compound  system  functional  sum of Al atomic spin populations [electrons]  sum of La atomic spin populations [electrons]  sum of O atomic spin populations [electrons]
sapphire (Al2O3)  La incorporated on the Al sublattice paired with La incorporated on the Al sublattice (La_Al–La_Al), spin-1/2 center with charge -1 and roughly C1 symmetry  hybrid DFT (HSE06)  0.08  0.56  0.37